DFT results

[r2SCAN meta-GGA] Cu2HgSnS4 in Pmn21: second-order elastic constant C44 = 21.2 GPa, second-order elastic constant C55 = 21.0 GPa, second-order elastic constant C66 = 22.0 GPa
[r2SCAN meta-GGA] Pt2RhSb in Cmmm: unscreened plasma frequency = 3.42 eV, square root of the mean-square Fermi velocity = 4.83 ×10⁵ m/s, product of electrical resistivity ρ and carrier mean free path λ = 21.7 ×10⁻¹⁶ Ω m², ħω_p,min = 2.71 eV, ħω_p (max) = 4.05 eV, ρ_0λ along the best axis = 17.3 ×10⁻¹⁶ Ω m²
[r2SCAN meta-GGA] Zn8Au3Ag in Fmmm: DOS at the Fermi level (SOC included) = 0.31 per eV per atom
[r2SCAN+rVV10] Rb2CdBr4 in P21/m: computed E_g (direct) = 3.69 eV
[r2SCAN meta-GGA] Bi2Pd4Ca3As2 in P-3m1: D(E_F) = 0.26 per eV per atom
[r2SCAN with spin–orbit coupling] YTa3Se6 in P6322: valence-band spin splitting Δ_v = 130 meV, valence-band spin-splitting constant = 1.0 eV Å, spin splitting Δ_CB = 11 meV, conduction-band spin-splitting coefficient α = 0.30 eV Å
[r2SCAN meta-GGA] V2YK3O8 in P-3m1: hole effective mass m_h* in the (001) plane = 3.2 m_e, hole effective mass along the c axis = 3.6 m_e
[r2SCAN+rVV10] GdSb2 in Cmce: absolute local spin moment on Gd including SOC = 7.07 μB